DFT results

When Pnma Ni3B(010) on a Fm-3m Na2Te(110) substrate, lattice match 2 is calculated with r2SCAN+rVV10 (remark: this method failed a lab check: work of separation), the ideal work of separation is 1.32 J/m^2.